[DFT-PBEsol] orthorhombic KGa3 intermetallic (F222), germanium-on-gallium substitution (GeGa) (4-fold site), 1 in 18: substitution energy = 0.48 eV
[DFT-r2SCAN] hexagonal lanthanum palladium silicide (LaPdSi) (P63/mmc), aluminum-on-silicon substitution (AlSi), 1 in 8: substitution energy = 0.77 eV
[r²SCAN+rVV10] tetragonal TaNi14Ga intermetallic (P4/mmm), neutral vacancy on the nickel sublattice (VNi) (site 3 of 5), 32-atom cell, from the pure elements: formation energy = 1.96 eV
[DFT (LDA)] rock-salt PbTe (Fm-3m), Hf substituting for Pb, 1 in 16 (remark: doubtful: the moment doesn't fit the electron count, so bands are partly filled on this k-mesh): calculated widest gap near the Fermi level = 0.793 eV, calculated gap between filled and empty levels = 0.000 eV; vs expt.: undoped PbTe (rock salt, Fm-3m): band gap 0.32 eV (300 K)
[PBEsol+D3] orthorhombic GaInSSe (1 0 0) surface (Pmn21), 11.7 Å film (remark: doubtful: it includes the strain energy of another functional's geometry): surface energy = 0.74 J/m2
[optB88-vdW] manganese tantalum fluoride (MnTa2F12), atomically thin sheet: largest spin moment on one atom = 4.601 μB
[PET-MAD-S 1.6 (machine-learned potential)] orthorhombic Nb7Mo5 intermetallic (Cmmm), neutral interstitial nitrogen atom (N_i), 24-atom cell, Mo-rich: formation energy = -2.08 eV
[DFT-r2SCAN] trigonal Y3AuZn2 intermetallic (P-3m1), (11-20)-oriented surface, 12.5 Å film: mean distance to the nearest neighbour = 2.990 Å, distance between the film's outermost nuclei = 10.11 Å, shortest distance between two atoms = 2.882 Å